DFT results

Rb2Mg2Br3I3 [P-6m2] by BLYP+D3 -> elastic constant C33 49.01 GPa, elastic constant C44 4.79 GPa, largest normal-mode wavenumber at the simulation cell's Brillouin-zone center 296.6 cm-1, Poisson's ratio νH in the Hill approximation 0.307, aggregate compressional wave velocity VP 2.963 km/s, vt (polycrystal) 1.563 km/s
TaMoS4 [P-6m2] by PBE+D3(BJ) -> elastic constant C33 66.50 GPa, elastic constant C44 13.40 GPa
BeGePAs [R3m] by DFT (PBEsol) -> elastic constant C33 168.7 GPa, elastic constant C44 52.13 GPa
Cu2InGaO4 [P-3m1] by DFT (PBEsol) -> elastic constant C33 413.6 GPa, elastic constant C44 22.59 GPa